Compound, Symmetry, Case, Functional, Remark, Result
Al2PSb, P-4m2, -, MACE-MPA-0 (machine-learned potential), -, mean atomic volume 25 Å³ per atom
Ni3Pt2CoSi6, "P4mm, tetragonal", ε_biax = -1% in the (001) plane, SevenNet-l3i5 (machine-learned potential), doubtful: it relaxed to a cell whose proportions differ from the given one's by over 8%, mean atomic volume 12 Å³ per atom
W3SeO12, "Pmmm, orthorhombic", -, MACE-MPA-0 (machine-learned potential), without LO-TO splitting, top zone-centre optical mode 975 1/cm
Bi4S3Te3, -, "2D slab, +1% in-plane uniaxial strain perpendicular to the shortest lattice vector", GLLB-SC, -, calculated energy band gap 1.9 eV